First-principles data

We ran r²SCAN+rVV10 on atomic N adsorbed on amorphous HfO2 with 6.7 F per nm² (surface coverage 0.84 /nm²) (remark: one small patch, and a learned potential made the glass; the surface is metastable, as it has a lower form; a bond of the surface opens) and found that its shortest N_ads–Hf_surf bond distance is 2.15 Å and its shortest N_ads–O_surf bond distance is 1.36 Å.